Calculated properties

r²SCAN gives the recoil ejection of HfCl4 from the surface of a-HfO2, initially bare, with O swapped for 2 Cl at 2.5 nm⁻² (kick along the outward normal to the entire HfCl4 group with the ligands it shares with neighbours, 2 Hf–O and 4 Cl–Hf surface bonds, Hf 2.38 Å beneath the top atom, cell area 1.19 nm², 0 K) (remark: a learned potential made the glass) a ⟨d(Hf-O)⟩ to the surface before the kick of 1.96 Å, a ⟨d(Cl-Hf)⟩ to the surface before the kick of 2.64 Å, a group-internal mean Hf–Cl bond length, pre-kick of 2.59 Å, a Q_Bader(group) before recoil of -0.17 e, a QTAIM charge of the kicked Hf atom prior to the kick of 2.48 e and a mean Bader charge ⟨q_Hf⟩ of its bonding partners before the recoil of 2.56 e.